Q: What does MS0 give for a neutral V_Bi center (site 2 of 3) in Bi3SbSTe5 (Cm, No. 8) (30-atom host supercell, chemical potentials taken from the elemental phases) (remark: doubtful: it includes the strain energy of another functional's geometry)?
A: The E_form is 2.77 eV.

Task: estimate the PET-OMat-S (machine-learned potential) result for a neutral V_Si center (next to 4 Ge) in SnSi4CGe4 (I-4m2, No. 119) (50-atom host supercell, chemical potentials taken from the elemental phases).
Answer: E_form 0.12 eV